Simulation summary

With r2SCAN+rVV10, for the best-conducting or the mean polarisation, we obtain for Pt3S2 (Immm, orthorhombic) (remark: above a zero of ε1 at 1.00 eV that is too damped to count) an energy of the lowest plasmon for the best-conducting or the mean polarisation of 20.51 eV. With r2SCAN, for the best-conducting or the mean polarisation, we obtain for WGe2 (I4/mmm) (remark: above a zero of ε1 at 0.60 eV that is too damped to count) an energy of the lowest plasmon for the best-conducting or the mean polarisation of 20.43 eV. With r2SCAN, for the best-conducting or the mean polarisation, we obtain for Rh3Ga3Ge4 (Im-3m) (remark: above a zero of ε1 at 1.21 eV that is too damped to count) an energy of the lowest plasmon for the best-conducting or the mean polarisation of 17.48 eV. With r2SCAN, for the best-conducting or the mean polarisation, we obtain for Mg2CoH6 (P42/mnm, tetragonal) an energy of the lowest plasmon for the best-conducting or the mean polarisation of 1.38 eV. Calculations on NaLi3Cu2Sn2 (P-4m2, tetragonal) with r2SCAN, for the best-conducting or the mean polarisation yield an energy of the lowest plasmon for the best-conducting or the mean polarisation of 2.12 eV. Calculations on BaSr2Hf6N9 (P-31m, trigonal) with r2SCAN, for the best-conducting or the mean polarisation yield an energy of the lowest plasmon for the best-conducting or the mean polarisation of 1.84 eV. With r2SCAN, for the best-conducting or the mean polarisation, we obtain for Ba2Pd (R-3m, rhombohedral) (remark: above a zero of ε1 at 2.71 eV that is too damped to count) an energy of the lowest plasmon for the best-conducting or the mean polarisation of 5.78 eV. Calculations on Mo6O3Br8 (Pm-3m, cubic) with r2SCAN, for the best-conducting or the mean polarisation (remark: above a zero of ε1 at 0.62 eV that is too damped to count) yield an energy of the lowest plasmon for the best-conducting or the mean polarisation of 9.11 eV. Calculations on Cu2Ge3As2Te2 (Pc, monoclinic) (wavelength: 1064, thickness: 10) with r2SCAN+rVV10, for the best-conducting or the mean polarisation (remark: above a zero of ε1 at 1.50 eV that is too damped to count) yield an energy of the lowest plasmon for the best-conducting or the mean polarisation of 16.48 eV. With r2SCAN, for the best-conducting or the mean polarisation, we obtain for Sr7Bi2F10 (I4/mmm, tetragonal) an energy of the lowest plasmon for the best-conducting or the mean polarisation of 2.28 eV. With r2SCAN, for the best-conducting or the mean polarisation, we obtain for LaNi2Si2 (I4/mmm) (remark: above a zero of ε1 at 1.83 eV that is too damped to count) an energy of the lowest plasmon for the best-conducting or the mean polarisation of 15.41 eV. Calculations on Li16Cu32GaGe3Si12 (I4mm) with r2SCAN, for the best-conducting or the mean polarisation (remark: above a zero of ε1 at 2.15 eV that is too damped to count) yield an energy of the lowest plasmon for the best-conducting or the mean polarisation of 16.54 eV.